First-principles data

crystal	case	functional	calculated band-gap energy [eV]
HfTaSe2Te2	free-standing 2D crystal, uniaxial Δa/a0 = +2%, with a the shortest lattice vector	PBEsol	0.0